DFT results

Ca4IrO6 (R-3c, No. 167), Rh atom occupying an Ir lattice site, 1 out of 4 by r²SCAN+rVV10 → substitution energy E_sub -0.50 eV
YCuZn (P-62m, No. 189), (10-10) surface, 6.1 Å slab by HSE06 → calculated band gap 0.00 eV
Sc3CoPd2 (P4/mmm), Fe substituting for Co, 1 in 4 by PBEsol → N(E) within ~0.4 eV of E_F 0.661 states/eV per atom
V5Cr4Ni (P4/mmm, No. 123), (110) surface, 6.1 Å slab by PET-OMAD-S (machine-learned potential) → surface energy 2.90 J/m²
MgHgTe2 (I-42d) by N12 → lowest zone-center optical phonon frequency (negative if imaginary) 28.90 cm-1
Si5C (Cm, No. 8) by GFN1-xTB (tight binding) → N(E) within ~0.4 eV of E_F 0.074 states/eV per atom
MgPt5P (P4/mmm), Ag substituting for Mg, 1 in 4 by r2SCAN → N(E) within ~0.4 eV of E_F 0.472 states/eV per atom
RhSn2 (I4/mcm, No. 140), Ge atom occupying a Sn lattice site, 1 out of 16 by optB88-vdW → N(E) within ~0.4 eV of E_F 0.392 states/eV per atom